Calculated properties

hybrid DFT (HSE06) run on K₂CuNbSe₄(010) [Fddd, no. 70], 6.7-Å-thick slab finished: avg. NN distance rNN = 2.601 Å, separation of the film's two opposite outermost atomic planes = 5.314 Å, shortest interatomic distance = 2.384 Å
DFT (r2SCAN) run on Zr₂AlC(11-20) [R-3m, no. 166], 9.9-Å-thick slab finished: avg. NN distance rNN = 2.393 Å, separation of the film's two opposite outermost atomic planes = 8.216 Å, shortest interatomic distance = 2.158 Å
hybrid DFT (HSE06) run on PdTl₂Cl₆(110) [Fm-3m, no. 225], 13.7-Å-thick slab finished: avg. NN distance rNN = 2.545 Å, separation of the film's two opposite outermost atomic planes = 13.66 Å, shortest interatomic distance = 2.298 Å
DFT-PBEsol run on FeNi₄Al(100) [C2/m, no. 12], 15.2-Å-thick slab finished: avg. NN distance rNN = 2.432 Å, separation of the film's two opposite outermost atomic planes = 13.75 Å, shortest interatomic distance = 2.380 Å